{"formula": "Q³ α-cristobalite SiO2(101) surface (4.9 SiOH nm⁻²)", "case": "band of the bend of OH bonded to Si (mixed with the Si-O stretch of OH bonded to Si; motion of the slab's own bonds; the lower in wavenumber of 2 such; 4 modes per cell) at the reacting site before the step Ge-O-H* + HfCl4 → Ge-O-HfCl3* + HCl (earlier: GeCl4 binds at O-H and loses Cl as HCl, then H2O replaces the grafted group's Cl with OH, releasing HCl (three times)), cell area 1.6 nm²", "xc": "r²SCAN+rVV10", "remark": "such values missed their lab check in r2SCAN+rVV10", "harmonic wavenumber of the lowest mode in the band [cm-1]": 953, "ν̃_harm of the band's highest-wavenumber component [cm-1]": 1004, "harmonic frequency ω seen with the IR field perpendicular to the surface plane [cm-1]": 966, "harmonic frequency ω as probed by a surface-parallel IR field [cm-1]": 973}